When the reaction O-H* + Hf(NMe2)4 → O-Hf(NMe2)3* + HNMe2 (Hf(NMe2)4 = tetrakis(dimethylamido)hafnium) at a full inhibitor layer of dichlorodimethylsilane (bound by SiMe2Cl2 + H* → SiC2H6Cl* + HCl; 3.3 per nm²) on amorphous HfO2 film surface with an areal OH density of 6.7/nm² (in-plane cell area 1.19 nm², pressure of the gas 10 Pa) is calculated with transition-state theory on optB88-vdW//r²SCAN+rVV10 (remark: not checked against measurements; a surface atom is drawn up, over an unknown barrier; one patch of a glass that a learned potential made; with estimated vibrations), the log10 of the net rate per site in s⁻¹ at 150 °C, ignoring competing reactions is -21.2, the log10 of the net rate per site in s⁻¹ at 250 °C, ignoring competing reactions is -18.2 and the log10 of the net rate per site in s⁻¹ at 350 °C, ignoring competing reactions is -16.1.
We ran transition-state theory on r²SCAN+rVV10 on the reaction RuCpEt(CO)2 → Ru(C5H5)(CO)2* + Et* (RuCpEt(CO)2 = dicarbonyl(cyclopentadienyl)(ethyl)ruthenium) at a full inhibitor layer of aniline (bound by aniline → C6H6N* + ½ H2; 4.5 per nm²), less one molecule per cell, on bare TiN(100) surface (in-plane cell area 1.78 nm², pressure of the gas 10 Pa) (remark: not checked against measurements; the product can fall back, so it assumes a further step that takes 1 s; with estimated vibrations) and found that its log10 of the net rate per site in s⁻¹ at 150 °C, ignoring competing reactions is -15.1, its log10 of the net rate per site in s⁻¹ at 250 °C, ignoring competing reactions is -15.1 and its log10 of the net rate per site in s⁻¹ at 350 °C, ignoring competing reactions is -15.0.